Computed values

r2SCAN+rVV10 run on layered hexagonal Al0.67Sc0.33N alloyed with B (16.7% of the cation sublattice), flat layers imposed, stress-free, one quasi-random Al24Sc16B8N48 cell finished: ECN(N) = 2.7, mean bond length of nitrogen atoms = 1.761 Å
r2SCAN meta-GGA run on InP (indium(III) phosphide), V_In–V_P pair, in its lowest form at each charge finished: lowest eigenvalue of the elastic dipole tensor in charge state 0 (positive for lattice expansion) = -3.1 eV, intermediate eigenvalue of the elastic dipole tensor in charge state 0 (positive for lattice expansion) = -0.1 eV, maximum eigenvalue of the elastic dipole tensor P_ij for q = 0 (positive = expansive) = -0.1 eV
r2SCAN with HSE06 band edges run on tetragonal lead titanium oxide, Na_Ti, in the growth that favours it most, with chemical potentials relative to the elements of -2.36 eV for Na and -8.05 eV for Ti (remark: not checked against measurements) finished: formation energy at the VBM for charge state -1 = 3.80 eV, formation energy at the VBM for charge state -3 = 4.56 eV, formation energy with the Fermi level at midgap = -0.02 eV
optB88-vdW//rev-vdW-DF2 run on NH2(ads) on C6H6-precovered Mo(110) with a C6H6 areal density of 1.7 × 10^14 cm⁻², 1.75 nm² cell (remark: the same calculation in rev-vdW-DF2 missed its lab check on clean surfaces; the clean surface's cell may differ in width) finished: adsorption energy relative to that on the clean surface (positive = destabilized) = 0.08 eV
r2SCAN on HSE06 geometries run on monoclinic hafnium dioxide in P2_1/c, Ru_i, charge -1, spin 1/2, about C1 symmetry, nucleus: Hf with 7 O at 2.06 to 2.32 Å and 1 Ru at 2.68 Å, 2.68 Å from the atom with the most spin (remark: this charge is never the stable one) finished: net unpaired spin inside the atomic Voronoi polyhedron = 0.015 electrons
HSE06 ΔSCF on r2SCAN+rVV10 geometries run on bare (0001) β-Si3N4, surface Si atom (bonded to 3 N, and to N of the adsorbate; 0.1 Å below the adsorbate-free surface's top heavy atom) beside the adsorbed product of the step Hf(NEtMe)4 → Hf(NEtMe)3* + NEtMe*, coverage 0.67 per nm² (remark: its lab check passed, but had no case like this; the surface is metastable, as it has a lower form; the product may have lower forms) finished: Si 2p3/2 XPS binding energy referred to the vacuum level of the surface before adsorption and calibrated to a single measured peak = 106.18 eV, ΔE_B(Si 2p3/2) relative to the substrate line = -0.63 eV
BEEF-vdW on rescaled rev-vdW-DF2 geometries run on Mg occupying a single Al vacancy 5.5 Å below the γ-TiAl(110) surface with Al termination, indices of the four-atom cell (remark: the same calculation in rev-vdW-DF2 missed its lab check on pure metals) finished: substitutional energy of Mg at the Al site (μ_Mg and μ_Al from the pure solids) = 1.37 eV
HSE06 ΔSCF on r2SCAN+rVV10 geometries run on fluorinated m-ZrO2(001) with 7.5 bridging F/nm², surface Zr atom (bonded to 5 O and 2 F; 1.4 Å below the surface's top heavy atom; one of 4 alike) (remark: its lab check passed, but had no case like this; its calibration, in a metal, may not carry over; less sure for a transition metal in a compound) finished: E_B(Zr 3d5/2) (E_vac = 0, calibrated to one experimental line) = 188.16 eV
HSE06 (partly with r2SCAN force constants) + T-matrix and Boltzmann transport run on 4H-silicon carbide, Ru_Si, 4H polytype, hexagonal (h) Si site, neutral, 1e20 defects/cm³, averaged over directions (remark: the same calculation in r2SCAN missed its lab check; from a small supercell, whose images affect the defect strongly) finished: phonon thermal conductivity at 200 K = 282 W/(m·K), phonon thermal conductivity at 400 K = 139 W/(m·K), phonon thermal conductivity at 600 K = 96.4 W/(m·K)
HSE06 hybrid DFT run on Al on Ga's site with added H near the interface of amorphous Al2O3 on amorphous InGaZnO4, 0.4 Å into the amorphous InGaZnO4 from interface 1 (remark: one site in one model; not checked against measurements) finished: energy required to remove the H atom to a free atom, with the Fermi level at the VBM of amorphous InGaZnO4 = 5.99 eV, binding energy of H relative to a free H atom (positive if bound), Fermi level at midgap of amorphous InGaZnO4 = 4.68 eV, H binding energy with E_F at the conduction band edge of a-InGaZnO4 (free-atom reference, positive = bound) = 3.37 eV
RPBE run on H diffusion along the (11-22)[1-100] symmetric tilt grain boundary in hcp Ru (remark: the same calculation in r2SCAN missed its lab check) finished: energy of substitutional H above the most favourable H configuration there = 1.85 eV, energy penalty for interstitial occupancy by H relative to its most stable state there = 0.00 eV
PBE0-D3(BJ)//ωB97X-D3(BJ) run on gas-phase dissociative electron attachment e⁻ + GeH2(NMe2) → GeH2 + NMe2⁻ (remark: not checked against measurements) finished: thermochemical threshold E_th(0 K) = 1.73 eV
ωB97M-V/SMD//B3LYP-D4 run on second TS in the aqueous Si-O bond-breaking reaction between HF and the Si(OSiH3)F2-OSiH3 cluster model of SiO2, 6 further explicit waters, etchant at 1 mol/L, associative path; at this point: Si-O forms finished: Wiberg bond index of the Si–O bond to the leaving group = 0.60, partial charge on the central Si from IAO population analysis = 1.98 e, leaving-oxygen IAO charge = -0.99 e, Wiberg index for the partially formed Si-O bond = 0.05
DD-PBE0 on HSE06 geometries run on anatase TiO2 in I41/amd, Cu on Ti's site, charge +2, spin 5/2, about Cs symmetry, nucleus: Cu with 6 O at 1.93 to 2.01 Å, part of the defect and with the most spin (remark: transition-metal guests' couplings missed their lab check; a lower, rearranged state exists; the orbital term is left out, and may be large) finished: ⁶³Cu anisotropic hyperfine constant b (A∥ = a + 2b) = -1.87 MHz
CCSD(T)//PBE0-D3(BJ) run on gas-phase reaction Ti(N(CH3)2)2Cl2 → Ti(N(CH3)2)2Cl + Cl (remark: not checked against measurements) finished: molar reaction enthalpy at 298 K = 448.7 kJ/mol
LAK on r2SCAN geometries run on amorphous phase of In-Ga-Zn-O with 2:1:3 cation stoichiometry, In atom (neighbours O at 2.07, 2.10, 2.15 and 2.25 Å; nearest metal Zn at 2.95 Å; 1.9 Å from the defect) with the most spin in its sphere at an O vacancy (charge +1; the missing O was bonded to 2 In, 1 Ga and 1 Zn; nearest metals In at 1.9 Å, Zn at 2.2 Å, Ga at 2.3 Å, In at 2.8 Å and Zn at 3.7 Å) (remark: not checked against measurements; a learned potential made the glass; the isotropic part lacks core polarization; this form is never the stable one in HSE06) finished: ¹¹⁵In isotropic hyperfine coupling constant = 2636 MHz, smallest-magnitude eigenvalue of the In-115 hyperfine matrix = 2545 MHz, ¹¹⁵In HFCC (intermediate-magnitude principal component) = 2550 MHz, strongest principal hyperfine coupling to the indium-115 nucleus = 2813 MHz
TASK on r2SCAN geometries run on GaAs:C (F-43m, N_C = 6.9×10²⁰ cm⁻³, 3.12% of As sites), periodic array of neutral dopants, at the undoped r2SCAN lattice, no spin-orbit coupling (remark: not checked against measurements) finished: penetration of the Fermi level into the valence band = 0.223 eV, ε_c − ε_F = 1.560 eV
GGA-PBEsol run on perovskite-structured CaTiO3, (001) film at +1% biaxial strain, space group P1, pseudocubic axes a ≤ b, single domain at 0 K and fixed strain (remark: the same calculation in r2SCAN+rVV10 missed its lab check; functionals disagree on how polar it is; the cell is polar, so this may be a frozen ferroelectric's response; r2SCAN+rVV10 missed a lab check of how strain shifts anatase's soft mode; r2SCAN+rVV10 overestimates undoped CaTiO3's permittivity) finished: out-of-plane ΔP at 1 MV/cm (softer polarity) = 12.96 μC/cm², capacitive energy density at 1 MV/cm (E ⊥ film plane, softer bias direction) = 5.91 J/cm³
r2SCAN+rVV10 run on substrate-free 1L 2H-WTe2 with one Te adatom finished: charge state with the lowest formation energy at midgap E_F = 0.00 e
rev-vdW-DF2//r2SCAN+rVV10 run on bare (100) face of TiN, reaction Ru(chd)(CO)3 → C9H7O3Ru* + H* (by C-H scission, on the surface's metal atoms; Ru(chd)(CO)3 = tricarbonyl(1,3-cyclohexadiene)ruthenium), 1.16 nm² cell (remark: not checked against measurements) finished: E(adsorbed products) − E(separated reactants), with the surface annealed = -0.69 eV
optB88-vdW//rev-vdW-DF2 run on the reaction Al(CH3CH(CH3)O)(C2H5)* → Al(CH3CH(CH3)O)* + C2H5* on Al-terminated Al3Ti(110) (remark: the same calculation in rev-vdW-DF2 missed its lab check; the top lies below the separated reactants or products) finished: energy barrier for the surface reaction from the adsorbed initial state = 0.91 eV
detailed balance with unit sticking on rev-vdW-DF2 run on SiO adsorbed on Al-terminated theta-CuAl2(001) (remark: this method missed its lab check on binding energies) finished: log10 k_des (s⁻¹) at 200 °C = -10.8, log10 k_des (s⁻¹) at 300 °C = -6.0, log10 k_des (s⁻¹) at 400 °C = -2.7
HISS run on Si vacancy near the interface of SiO2 on Si(001) under 1.5% biaxial compression, 2.1 Å into the Si from interface 1, at a site bonded to 4 Si (remark: one site in one model; shallow levels aren't counted) finished: ground-state charge state in the p-type limit (E_F at the Si VBM) = 1 e, q(E_F = E_C), Si = -1 e
HISS run on α-Al2O3 in R-3c, vacancy of O, net spin 0 μB at charge +2 and 1 μB at charge +1 (remark: from an extrapolated curve; such barriers missed their lab check, and real ones can be far lower) finished: classical thermal barrier for electron capture from the 1D configuration-coordinate model, starting charge state +2 = 2.29 eV
transition-state theory on optB88-vdW//r2SCAN+rVV10 (no better than guessing on published processes) run on bare Mo(110) versus bare amorphous Al2O3, initial uptake of MoCl5 after the inhibitor (dimethylamino)trimethylsilane (100 Pa; a full layer wherever it stays), precursor at 10 Pa (remark: r2SCAN+rVV10 missed its lab check on sticking probabilities; first steps on ideal surfaces, not a film's selectivity; one patch of a glass that a learned potential made; the limits are for a further step that takes 1 s or no time; this approach missed its lab check on selectivity; uptake on Mo(110) may be too high) finished: lower limit of log10 of the uptake rate on Mo(110) over that on bare Al2O3 (250 °C) = 0.0, lower limit of log10 of the uptake rate on Mo(110) over that on bare Al2O3 (400 °C) = 0.0, upper limit of log10 of the uptake rate on Mo(110) over that on bare Al2O3 (250 °C) = 4.5, upper limit of log10 of the uptake rate on Mo(110) over that on bare Al2O3 (400 °C) = 7.5
optB88-vdW//rev-vdW-DF2 run on the reaction Ru(chd)(CO)2* → Ru(CO)2* + chd* on Ru/Si-terminated CsCl-type RuSi(110), chd: 1,3-cyclohexadiene (remark: this method puts whole depositions too far uphill) finished: reaction energy for separately adsorbed reactants and products = 0.21 eV
dielectric-dependent range-separated hybrid r2SCAN run on in-layer Fe interstitial defect in free-standing ML 2H-MoTe2 finished: charge state with the lowest formation energy at midgap E_F = 0.00 e, q_max (stable charge states) = 1 e, most negative stable charge state = -1 e
HSE06 hybrid DFT run on Si (silicon), Ta_i diffusion, path: the lowest for long-range travel, charge 0 (remark: a change of spin could lower the barrier; the same calculation in r2SCAN missed its lab check) finished: volume of migration, defined as +∂E_m/∂p = 14.3 Å³, minimum ∂E_m/∂ε_biax over orientations, (001) plane, tensile strain positive = -153 meV/%, biaxial strain sensitivity of the activation energy for migration, (001) plane, tension positive, signed maximum over orientations = -87 meV/%, lowest (signed) strain coefficient of the migration energy among orientations, under uniaxial tension along [110] = -95 meV/%, (∂E_m/∂ε)_max over orientations, uniaxial stress along [110], tension positive = -7 meV/%
RPBE run on silver subfluoride (Ag2F) in P-3m1 finished: a-axis lattice constant = 3.132 Å, c lattice constant = 5.829 Å; vs lab value: a = 2.995, c = 5.712 Å (CdI2 type)
LAK on r2SCAN geometries run on amorphous phase of In-Ga-Zn-O with 1:1:4 cation stoichiometry, In atom (bonded to 5 O; 3.87 Å from the defect) at interstitial H (charge +1; as a hydroxyl; nearest metals Ga at 2.5 Å, Zn at 2.5 Å, Zn at 2.5 Å, Zn at 2.6 Å and Zn at 2.9 Å) (remark: such values missed their lab check, which had only other elements; a learned potential made the glass) finished: quadrupole coupling constant C_Q of ¹¹⁵In = 245 MHz
HSE06 on r2SCAN+rVV10 geometries run on Lu-doped wurtzite AlN with Lu on 33.3% of cation sites, stress-free, one quasi-random Al32Lu16N48 cell, uniform polarization reversal through the layered hexagonal structure finished: theoretical E_g (at the transition state) = 2.7 eV
r2SCAN+rVV10 run on hydrogenated amorphous silicon carbonitride (a-SiCN:H, 39 at.% H, Si36N22C28H54 cell), reaction Si-N + H2S → Si-SH + H-N of one molecule with one Si-N bond, at one 1.71 Å bond picked for a low transition state, with the attacked Si bonded to 4 N, and the leaving N to 1 H and 2 Si at angles of 112° and 127° to the bond (remark: barely checked against measurements; the glass is a bond-switching model; probably about 0.2 eV too low, to judge by coupled cluster on molecules; the attacked bond doesn't fully break; a higher saddle may lie on the way; the product is barely a minimum) finished: transition-state energy relative to the gas-phase molecule and pristine glass = 0.14 eV, E_a (from the molecule's lowest state next to the bond) = 0.55 eV